First-principles data

compound	space group	system	functional	remark	result	experimental value
FeCoPt₂Ni₂	P-6m2	under an applied pressure of 2 GPa	DFT-PBEsol	-	V/N 12.2 Å^3/atom	-
Sr2OPo	P4/nmm	-	DFT-PBEsol	without LO-TO splitting	top zone-centre optical mode 384 cm⁻¹	-
NiC2N2SeS	Cm	spins parallel	rev-vdW-DF2	-	unit-cell edge length a 10.51 Å; unit cell dimension b 3.694 Å; lattice parameter c 6.013 Å; density 3.212 g cm⁻³; mean nearest-neighbour distance 1.438 Å	-
Y₃Co₇Ir₂	R-3m	-	SevenNet-0 (machine-learned potential)	doubtful: the cell is unstable against strain in DFT	Hill-averaged shear modulus G_H 29.61 GPa; isotropic Young's modulus in the Voigt–Reuss–Hill (VRH) scheme 82.36 GPa; elastic stiffness constant C11 155.2 GPa; elastic stiffness constant C12 114.4 GPa; elastic stiffness constant C13 94.61 GPa; elastic stiffness constant C33 216.7 GPa	-
Fe₃PtPdNi₇	Pmmm	-	AM05	-	electronic density of states near the Fermi level (within about 0.4 eV) 0.915 states/eV per atom; degree of spin polarisation around E_F -59.62 %; maximum atom-resolved spin moment 2.965 μ_B	-
HfZrMoSe₆	R3	-	DFT (LDA)	doubtful	formation energy per atom -1.00 eV/atom	-
A15 iron	-	-	DFT-HSE06	-	B_0 146 GPa	Fe (α, Im-3m): bulk modulus = 168 GPa (300 K)
SrLaZn₂Si₂	P-3m1	-	DFT-r2SCAN	-	unit-cell edge length a 4.235 Å; lattice parameter c 8.957 Å; density 4.936 g cm⁻³; mean nearest-neighbour distance 2.731 Å; shortest center-to-vertex distance in the Zn coordination polyhedron 2.445 Å; longest Zn–X distance (X = first-shell neighbor) 2.445 Å	-
VRuCoAg	Pmmm	-	PET-OMat-S (machine-learned potential)	-	lowest zone-centre optic mode frequency (negative when imaginary) -70.01 cm⁻¹	-
TaNb₅C₆	Amm2	-	DFT-r2SCAN	-	V/N 11.6 Å^3/atom	-
CaMg₅ZnCu	C2/m	-	DFT (LDA)	-	electronic density of states near the Fermi level (within about 0.4 eV) 0.438 states/eV per atom	-
Ta3HfO8	I-42m	on the lattice of Ta3TiO8	DFT-r2SCAN	-	electronic density of states near the Fermi level (within about 0.4 eV) 0.925 states/eV per atom	-